C16H14Cl2O2 (P-1) by r²SCAN+rVV10 → electrons per atom (filled shells, Cl 3p) 5.1, band centre from the valence band top (filled shells, Cl 3p) -2.95 eV
C4H6FN3Zn (I-42d) by r²SCAN+rVV10 → electrons per atom (filled shells, H 1s) 0.6, band centre from the valence band top (filled shells, H 1s) -4.44 eV, electrons per atom (filled shells, F 2p) 5.8, band centre from the valence band top (filled shells, F 2p) -2.76 eV
AcLiTeO5 (C2/c) by DFT (r2SCAN) → electrons per atom (filled shells, Ac 6d) 1.0, band centre from the valence band top (filled shells, Ac 6d) -2.38 eV, electrons per atom (filled shells, Ac 5f) 0.4, band centre from the valence band top (filled shells, Ac 5f) -1.93 eV, electrons per atom (filled shells, Te 5s) 0.7, band centre from the valence band top (filled shells, Te 5s) -9.14 eV
SnAu7Cu5 (Imm2) by DFT (r2SCAN) → electrons per atom (filled shells, Cu 3d) 9.8, band centre from the Fermi level (filled shells, Cu 3d) -2.60 eV, electrons per atom (filled shells, Au 5d) 9.7, band centre from the Fermi level (filled shells, Au 5d) -4.57 eV, electrons per atom (filled shells, Sn 5s) 1.8, band centre from the Fermi level (filled shells, Sn 5s) -6.65 eV
In4Sc3Ca (R-3m) by DFT (r2SCAN) → electrons per atom (filled shells, Sc 3d) 1.9, band centre from the Fermi level (filled shells, Sc 3d) -1.66 eV, electrons per atom (filled shells, In 5s) 1.3, band centre from the Fermi level (filled shells, In 5s) -5.93 eV, electrons per atom (filled shells, In 5p) 2.5, band centre from the Fermi level (filled shells, In 5p) -2.48 eV
Bi4La2O9 (C2) by DFT (r2SCAN) → electrons per atom (filled shells, La 5d) 1.1, band centre from the valence band top (filled shells, La 5d) -3.01 eV, electrons per atom (filled shells, La 4f) 0.2, band centre from the valence band top (filled shells, La 4f) -1.94 eV, electrons per atom (filled shells, Bi 6s) 1.7, band centre from the valence band top (filled shells, Bi 6s) -8.67 eV
AuY4TeSe2 (P2/m) by r²SCAN+rVV10 → electrons per atom (filled shells, Y 4d) 2.2, band centre from the Fermi level (filled shells, Y 4d) -2.98 eV, electrons per atom (filled shells, Au 5d) 9.5, band centre from the Fermi level (filled shells, Au 5d) -5.18 eV, electrons per atom (filled shells, Te 5s) 1.6, band centre from the Fermi level (filled shells, Te 5s) -12.67 eV
C15H14FeO4 (Cc) by r²SCAN+rVV10 → electrons per atom (filled shells, Fe 3d) 6.7, band centre from the valence band top (filled shells, Fe 3d) -0.59 eV, electrons per atom (filled shells, H 1s) 0.7, band centre from the valence band top (filled shells, H 1s) -6.41 eV, electrons per atom (filled shells, C 2p) 2.7, band centre from the valence band top (filled shells, C 2p) -5.51 eV
BiTl3Cl6 (P42/m) by r²SCAN+rVV10 → electrons per atom (filled shells, Tl 6s) 1.9, band centre from the valence band top (filled shells, Tl 6s) -3.16 eV, electrons per atom (filled shells, Tl 6p) 0.7, electrons per atom (filled shells, Bi 6s) 2.0, band centre from the valence band top (filled shells, Bi 6s) -8.97 eV, electrons per atom (filled shells, Bi 6p) 1.8
C8H22I4N2Pb (P21/c) by r²SCAN+rVV10 → electrons per atom (filled shells, Pb 6p) 1.6, band centre from the valence band top (filled shells, Pb 6p) -3.18 eV, electrons per atom (filled shells, C 2p) 3.1, band centre from the valence band top (filled shells, C 2p) -5.08 eV, electrons per atom (filled shells, I 5p) 5.5, band centre from the valence band top (filled shells, I 5p) -1.28 eV
C12H14N2 (P21) by r²SCAN+rVV10 → electrons per atom (filled shells, C 2p) 2.9, band centre from the valence band top (filled shells, C 2p) -4.48 eV, electrons per atom (filled shells, H 1s) 0.6, band centre from the valence band top (filled shells, H 1s) -5.15 eV, electrons per atom (filled shells, N 2p) 3.3, band centre from the valence band top (filled shells, N 2p) -4.32 eV
MnP2O8 (C2/c) by r²SCAN+U → electrons per atom (filled shells, Mn 3d) 4.7, band centre from the valence band top (filled shells, Mn 3d) -4.31 eV, electrons per atom (filled shells, P 3p) 1.0, band centre from the valence band top (filled shells, P 3p) -5.22 eV, electrons per atom (filled shells, O 2p) 4.8, band centre from the valence band top (filled shells, O 2p) -3.10 eV
Y5Co2Sb (Fmmm) by DFT (r2SCAN) → electrons per atom (filled shells, Y 4d) 2.1, band centre from the Fermi level (filled shells, Y 4d) -1.72 eV, electrons per atom (filled shells, Co 3d) 7.8, band centre from the Fermi level (filled shells, Co 3d) -1.96 eV, electrons per atom (filled shells, Sb 5s) 1.5, band centre from the Fermi level (filled shells, Sb 5s) -9.94 eV
Au7Ba2Sb (P-4m2) by DFT (r2SCAN) → electrons per atom (filled shells, Ba 5p) 6.0, band centre from the Fermi level (filled shells, Ba 5p) -13.64 eV, electrons per atom (filled shells, Au 5d) 9.8, band centre from the Fermi level (filled shells, Au 5d) -4.20 eV, electrons per atom (filled shells, Sb 5s) 1.8, band centre from the Fermi level (filled shells, Sb 5s) -9.33 eV
C6H18Cl4CoN2 (P-1) by r²SCAN+rVV10 → electrons per atom (filled shells, C 2p) 3.0, band centre from the valence band top (filled shells, C 2p) -5.26 eV, electrons per atom (filled shells, Cl 3p) 5.6, band centre from the valence band top (filled shells, Cl 3p) -2.67 eV
TlCaH (P4/nmm) by DFT (r2SCAN) → electrons per atom (filled shells, Tl 6s) 1.6, band centre from the Fermi level (filled shells, Tl 6s) -6.18 eV, electrons per atom (filled shells, Tl 6p) 2.1, band centre from the Fermi level (filled shells, Tl 6p) -2.22 eV, electrons per atom (filled shells, H 1s) 1.6, band centre from the Fermi level (filled shells, H 1s) -4.24 eV
C14H28Cu2O20 (P-1) by r²SCAN+rVV10 → electrons per atom (filled shells, Cu 3d) 9.2, band centre from the valence band top (filled shells, Cu 3d) -1.98 eV, electrons per atom (filled shells, H 1s) 0.4, band centre from the valence band top (filled shells, H 1s) -7.31 eV, electrons per atom (filled shells, C 2p) 2.5, band centre from the valence band top (filled shells, C 2p) -5.30 eV
TiK2F5 (Pnma) by r²SCAN+U → electrons per atom (filled shells, K 3p) 6.0, band centre from the valence band top (filled shells, K 3p) -13.86 eV, electrons per atom (filled shells, Ti 3d) 2.0, band centre from the valence band top (filled shells, Ti 3d) -3.68 eV, electrons per atom (filled shells, F 2p) 5.7, band centre from the valence band top (filled shells, F 2p) -5.58 eV
Al7Ga2Mo2 (C2/m) by DFT (r2SCAN) → electrons per atom (filled shells, Al 3p) 2.0, band centre from the Fermi level (filled shells, Al 3p) -4.28 eV
Dy4B4O11F2 (C2/c) by DFT (r2SCAN) → electrons per atom (filled shells, F 2p) 5.6, band centre from the valence band top (filled shells, F 2p) -3.69 eV
Na5KTe3 (Cmcm) by r²SCAN+rVV10 → electrons per atom (filled shells, K 3p) 6.0, band centre from the valence band top (filled shells, K 3p) -13.56 eV, electrons per atom (filled shells, Te 5s) 1.8, band centre from the valence band top (filled shells, Te 5s) -9.24 eV, electrons per atom (filled shells, Te 5p) 5.3, band centre from the valence band top (filled shells, Te 5p) -0.75 eV
GaIn3Pt4Sr2 (P-4m2) by DFT (r2SCAN) → electrons per atom (filled shells, Ga 4s) 1.3, band centre from the Fermi level (filled shells, Ga 4s) -6.25 eV, electrons per atom (filled shells, Ga 4p) 2.2, band centre from the Fermi level (filled shells, Ga 4p) -3.06 eV
Al3W4Zr2C3 (C2/c) by DFT (r2SCAN) → electrons per atom (filled shells, C 2p) 3.2, band centre from the Fermi level (filled shells, C 2p) -5.40 eV
CaGe(BO3)2 (C2/c) by DFT (r2SCAN) → electrons per atom (filled shells, O 2p) 5.0, band centre from the valence band top (filled shells, O 2p) -2.84 eV